Simulation summary

At the r²SCAN level, orthorhombic CuBaP$_{2}$ [Cmcm, orthorhombic] shows a Ba 5p PDOS per atom integrated over occupied states of 6.0, a mean energy of the filled barium 5p states measured from the Fermi level of -13.24 eV, a Cu 3d PDOS per atom integrated over occupied states of 9.7, a mean energy of the filled copper 3d states measured from the Fermi level of -3.25 eV, a P 3p PDOS per atom integrated over occupied states of 4.1 and a mean energy of the filled phosphorus 3p states measured from the Fermi level of -3.22 eV.
At the r²SCAN level, MoCr2Ge [Ama2] (remark: metallic, and in good metals electrons carry most of the heat) shows a K/μ of 1.29, a longitudinal sound velocity v$_{L}$ of 5.87 km/s, a shear-wave speed c$_{s}$ of 3.63 km/s, an average sound velocity of 4.00 km/s, a Θ$_{D}$ of 499 K and a κ$_{L}$,min of 1.3 W/m-K.
According to r²SCAN+rVV10, thallium silver gallium chloride (TlAgGa₂Cl₈) [R-3] has a theoretical smallest same-k valence-to-conduction gap with SOC of 3.72 eV.
At the r²SCAN+U+rVV10 level, cubic NiK$_{6}$Br$_{8}$ [Fm$\bar{3}$m, cubic] shows a Ni magnetic moment of 1.68 μB.
According to r²SCAN, Pd3PtCu6 [P21/m] has a formation energy of -0.1 eV atom⁻¹.
At the r²SCAN level, monoclinic Al$_{11}$MnCa [C2/m, monoclinic] shows a stiffness coefficient c$_{11}$ of 143 GPa, a stiffness coefficient c$_{12}$ of 40.3 GPa, a stiffness coefficient c$_{13}$ of 47.8 GPa, a stiffness coefficient c$_{22}$ of 142 GPa, a stiffness coefficient c$_{23}$ of 57.6 GPa and a stiffness coefficient c$_{33}$ of 110 GPa.
According to r²SCAN, orthorhombic FeCr$_{5}$ [Cmmm, orthorhombic] has a Cr-3d N(E$_{F}$) per eV per Cr atom of 0.076 and a Fe-3d N(E$_{F}$) per eV per Fe atom of 0.41.
At the r²SCAN level, orthorhombic MnCeH$_{5}$ [Cmcm, orthorhombic] shows an electronic density of states at the Fermi level N(E$_{F}$) of 0.15 per eV per atom.